DFT results

Task: estimate the DFT-r2SCAN result for Ca2MgSe3 in Cc.
Answer: lattice constant a 7.736 Å, lattice constant b 13.61 Å, lattice constant c 7.660 Å, density 2.954 g/cm³, mean distance to the nearest neighbour 2.667 Å and β of the conventional cell 107.9 °

Q: What does DFT-HSE06 give for CaCN2 in R-3m?
A: The theoretical band gap is 4.8 eV.

Q: What does PET-OMAD-S (machine-learned potential) give for Ca3PbS4 in P4/mmm (at 6 GPa)?
A: The volume is 21 Å³/atom.

Q: What does DFT-PBEsol give for Ga₃Al₂P₃Sb₂ in No. 160?
A: The volume is 23 Å³/atom.

Q: What does DFT-HSE06 give for Ca3In6BiSb2 in C2/m?
A: The density of states within about 0.4 eV of the Fermi level is 0.343 states/eV per atom.

Q: What does HSE12s give for CoRuPd2Si2 in P-4m2 (remark: doubtful)?
A: The volume is 14 Å³/atom.

Task: estimate the PET-OMat-S (machine-learned potential) result for InGa₂BAsP₃ in No. 8.
Answer: energy of formation -0.1 eV/atom

Q: What does DFT-PBEsol give for TiP in Fm-3m?
A: The volume is 15 Å³/atom.

Q: What does rev-vdW-DF2 give for BaPdAlSi₂ (barium palladium aluminum silicide) in No. 107?
A: The volume is 21 Å³/atom.

Task: estimate the MS1 result for KLiRbIrH6 in F-43m.
Answer: energy of formation -0.3 eV/atom

Q: What does DFT (LDA) give for As₂SO₆ in No. 15?
A: The hole mass (harmonic mean over directions) is 1.421 m_e.

Task: estimate the DFT-PBEsol result for CuHg₂GaTe₂S₂ in No. 1.
Answer: shear modulus (Hill average) 21.08 GPa, Young's modulus (Hill average) 56.37 GPa, highest zone-centre vibration of the computed cell 321.6 cm⁻¹, energy of mixing from CuHg2GaTe4 and CuHg2GaS4 in the I-4 structure 20.01 meV/atom, Poisson's ratio (Hill average) 0.337 and longitudinal speed of sound in a polycrystal 3.516 km/s

Q: What does DFT-r2SCAN give for HgGeF₆ in No. 148?
A: The elastic Debye temperature is 208.9 K.

Task: estimate the DFT-PBEsol result for Cu₂CdGeS₂Se₂ in No. 42 (biaxially strained by -3.6% in the (001) plane, cell otherwise fixed) (remark: without LO-TO splitting).
Answer: top optical phonon 376 cm-1

Q: What does PET-MAD-S 1.6 (machine-learned potential) give for LaTaAs (lanthanum tantalum arsenide) in No. 129?
A: The elastic constant C11 is 113.9 GPa, the elastic constant C12 is 113.9 GPa, the elastic constant C13 is 33.94 GPa, the elastic constant C33 is 92.17 GPa and the elastic constant C44 is 36.89 GPa.

Q: What does DFT-r2SCAN give for monoclinic indium digermanate ((001) in-plane biaxial strain of +1%)?
A: The energy relative to the unstrained cell is 1.549 meV/atom and the mean in-plane stress, positive in tension is 1.899 GPa.